Computed values

Within r2SCAN meta-GGA, HfZrW4 (F-43m) is found to have an unscreened Drude ħω_p of 4.60 eV, a solar energy absorption of an opaque layer of 42 %, a visible transmittance T_vis at a film thickness of 10 nm of 12 % and a mean ε2 over 800–2500 nm (interband only, no Drude term) of 26.